With ωB97X-D3(BJ), we obtain for gaseous Pt(CH3)CpI2 an electric dipole moment of 6.54 D.